Computed values

Compound; Symmetry; Functional; Result; lab value
trigonal WSiC2; P3m1; PBE; "calculated density 8.351 g/cc; mean nearest-neighbour distance 1.948 Å; unit-cell parameter a 3.118 Å; lattice constant c 11.15 Å; average distance from the W site to its 4 nearest neighbors 2.051 Å"; -
orthorhombic VTiW2S8; Cmm2; r2SCAN; "calculated density 5.376 g/cc; mean nearest-neighbour distance 2.322 Å; unit-cell parameter a 8.173 Å; b 8.211 Å; lattice constant c 6.655 Å; average distance from the S site to its 3 nearest neighbors 2.386 Å"; -
Pt3CuAl4; R3; PBE; "calculated density 10.71 g/cc; mean nearest-neighbour distance 2.583 Å; unit-cell parameter a 6.918 Å; lattice constant c 8.491 Å; average distance from the Cu site to its 7 nearest neighbors 2.624 Å"; -
hexagonal Ni3Sb; P63/mmc; PBEsol; "calculated density 9.936 g/cc; mean nearest-neighbour distance 2.558 Å; unit-cell parameter a 5.223 Å; lattice constant c 4.214 Å; average distance from the Sb site to its 12 nearest neighbors 2.613 Å"; -
WSiO4; I-4m2; PBEsol; "calculated density 7.110 g/cc; mean nearest-neighbour distance 1.822 Å; unit-cell parameter a 3.653 Å; lattice constant c 9.656 Å; average distance from the W site to its 6 nearest neighbors 1.993 Å"; -
ZrNbC2; P-6m2; PBE; "calculated density 6.884 g/cc; mean nearest-neighbour distance 2.309 Å; unit-cell parameter a 3.158 Å; lattice constant c 5.815 Å; average distance from the Zr site to its 6 nearest neighbors 2.380 Å"; -
orthorhombic AuCuTe; Cmcm; PBEsol; "calculated density 9.904 g/cc; mean nearest-neighbour distance 2.563 Å; unit-cell parameter a 4.350 Å; b 8.853 Å; lattice constant c 6.758 Å; average distance from the Cu site to its 6 nearest neighbors 2.664 Å"; -
hexagonal InCd2YO5; P63/mmc; r2SCAN; "calculated density 6.149 g/cc; mean nearest-neighbour distance 2.173 Å; unit-cell parameter a 3.625 Å; lattice constant c 24.14 Å; average distance from the Y site to its 6 nearest neighbors 2.325 Å"; -
tetragonal CuLiAgS2; I-4m2; PBEsol; "calculated density 5.171 g/cc; mean nearest-neighbour distance 2.440 Å; unit-cell parameter a 3.638 Å; lattice constant c 11.77 Å; average distance from the Cu site to its 4 nearest neighbors 2.302 Å"; -
monoclinic ordered In0.5Ga0.5Sb; Cm; PBE; "calculated density 5.353 g/cc; mean nearest-neighbour distance 2.742 Å; unit-cell parameter a 16.83 Å; b 4.533 Å; lattice constant c 7.852 Å; cell angle beta (conventional cell) 117.6 °"; -
rock salt strontia; -; rev-vdW-DF2; "calculated density 4.996 g/cc; mean nearest-neighbour distance 2.582 Å; unit-cell parameter a 5.165 Å; average distance from the Sr site to its 4 nearest neighbors 2.582 Å"; density 5.009 g/cm³ (298 K), a = 5.16 Å (cubic)
monoclinic SnMoTe4; P2/m; rev-vdW-DF2; "calculated density 6.986 g/cc; mean nearest-neighbour distance 2.770 Å; unit-cell parameter a 6.144 Å; b 3.699 Å; lattice constant c 7.620 Å; cell angle beta (conventional cell) 95.59 °"; -